Calculated properties

Mg3Cd2ZnTe6 (P-4m2), Bi substituting for Te (site 2 of 3), 1 in 24 by r2SCAN (remark: doubtful) -> calculated widest band gap in the vicinity of the Fermi level 1.179 eV
Sr$_3$MgCu$_3$ (P2$_1$/m, no. 11), neutral Sr vacancy ($\mathrm{V_{Sr}}$) (6-fold site), 28-atom supercell, referenced to the pure elements by r2SCAN+rVV10 -> ΔE$_f$ 1.82 eV
Hf$_4$GaAsN$_2$ (P$\bar{6}$m2, no. 187) by r2SCAN -> enthalpy of formation -1.29 eV per atom
SrAuCuGe$_2$ (I$\bar{4}$m2, no. 119), substitutional Si on the Ge site ($\mathrm{Si_{Ge}}$), 1/10 substitution by optB88-vdW -> DOS within ~0.4 eV of E$_F$ 0.323 states/eV per atom